DFT results

Compound & Space group & Case & Method & Theoretical E_gap [eV] \\
\hline
RuIr & P-6m2 & +1% biaxial strain in the (10-10) plane, other dimensions held & DFT (PBE) & 0.00 \\